First-principles data

Q: What does r2SCAN give for the (110) surface of InBN2 in I-42d (9.5 Å film)?
A: The conduction band minimum below the vacuum level is 3.98 eV.

Task: estimate the BEEF-vdW result for the Cd₂MgS₃ (001) surface in Immm, no. 71 (film thickness 11.3 Å).
Answer: conduction band minimum below the vacuum level 5.05 eV